Calculated properties

We ran r2SCAN on hexagonal IrMg3 in P6_3/mmc and found that its pressure coefficient of the highest-frequency mode is 5.7 cm-1/GPa, its mode Grüneisen parameter γ(ω_max) is 1.38, its minimum mode Grüneisen parameter for frequencies at or above 50 cm-1 is -0.1 and its elastic bulk modulus is 83 GPa.